Computed values

Sc substituting for one Co atom at a depth of 3.0 Å in Co/Si-terminated CoSi(100)
functional: r²SCAN+rVV10 on rescaled rev-vdW-DF2 geometries
remark: the same calculation in rev-vdW-DF2 missed its lab check on pure metals; the slab may have a lower magnetic state; the clean slab may be magnetic
energy to replace one cobalt atom with scandium, using solid scandium and ferromagnetic solid cobalt as reservoirs: 1.31 eV

Ag substituting for one Ni atom 3.4 Å beneath the (100) surface of ferromagnetic Ni
functional: rev-vdW-DF2
remark: this method missed its lab check on pure metals
energy to replace one nickel atom with silver, using solid silver and ferromagnetic solid nickel as reservoirs: 1.10 eV
segregation energy E_seg with respect to the same type of site at a depth of 5.2 Å (negative if this site is favoured): 0.00 eV